NbWO₅ (C2/c) was studied in WC, where its N(E) within ~0.4 eV of EF equals 0.449 states/eV per atom.
Within DSH, Cl_F (4-fold site) in Tl₅F₃Br₂ (C2/m) (substituted fraction x = 1/9) is found to have a calculated widest DOS gap near the Fermi level EF of 3.467 eV and a calculated electronic gap between occupied and empty levels of 3.467 eV.
LiHoSe₂ (R3̄m) was studied in GGA-PBEsol, where its largest local magnetic moment (spin contribution) equals 3.787 Bohr magnetons.
Within DSH, Ba_La in SrLa₂S₂F₄ (I4/mmm) (substituted fraction x = 1/10) is found to have a calculated widest DOS gap near the Fermi level EF of 2.564 eV and a largest local magnetic moment (spin contribution) of 0.087 Bohr magnetons.